First-principles data

When interstitial C in Sr4Pd5Zn3 in P-6m2 is calculated with r²SCAN (remark: with one Pd atom pushed out of its site), the effective volume of one added carbon atom is -2.1 Å3.
When a C<sub>i</sub> center in trigonal MgZn<sub>4</sub>Te<sub>5</sub> in P3m1, No. 156 is calculated with r2SCAN+rVV10, the effective volume of one added carbon atom is 3.5 Å3 and the ΔM<sub>tot</sub> of the cell on adding one C atom is 0.00 μB.